rev-vdW-DF2 gives the band of the wag of NH2 bonded to Hf and Si (the lower in wavenumber of 2 such; one mode per cell) at the reacting site after the step N-H* + HfCl4 → N-HfCl3* + HCl on (101)-oriented alpha-cristobalite SiO₂ with 4.9 surface NH₂ sites per nm² (cell area 1.6 nm²) (remark: such values missed their lab check in r2SCAN+rVV10; one of several forms of this termination; the product may have lower forms) a harmonic vibrational frequency of 881 cm-1.
HSE06 hybrid DFT predicts that a substitutional zinc impurity adjacent to a substitutional gallium impurity (Zn_Si–Ga_Si) in Si (charge 0, spin 1/2, about Cs symmetry, nucleus: Si with 3 Si at 2.34 to 2.37 Å and 1 Ga at 2.38 Å, 4.53 Å from the atom with the most spin, mean of 2 alike) (remark: probably depends on the cell's size) has a ∫(ρ↑ − ρ↓) dV over the atom's Voronoi cell of 0.018 electrons, a Ns↑ − Ns↓ in the atom's PAW sphere of 0.001 electrons and a spin-up minus spin-down p occupation in the atom's PAW sphere of 0.009 electrons.